{"compound": "SnPbGe2Se2S2", "space_group": "P1, No. 1", "method": "r²SCAN", "remark": "doubtful: it includes the strain energy of another functional's geometry", "mixing energy relative to SnGe3Se2S2 and SnPb3Se2S2 in the Pm structure [meV atom⁻¹]": 4.432}